Q: What does r²SCAN+rVV10 give for the reaction [CH3O3S]* + Hf(NMe2)4 → NMe2* + [CH3O3S]Hf(NMe2)3* (Hf(NMe2)4 = tetrakis(dimethylamido)hafnium) at a full inhibitor layer of methanesulfonic acid (bound by MeSO3H → CH3SO3* + ½ H2; 5.7 per nm²), less one molecule per cell, on pristine Ru(0001) (1.57 nm² cell)?
A: The length of the reacting Hf–O bond in the transition-state structure is 2.29 Å, the length of the reacting Hf–N bond in the transition-state structure is 2.83 Å and the length of the reacting N–Ru bond in the transition-state structure is 2.61 Å.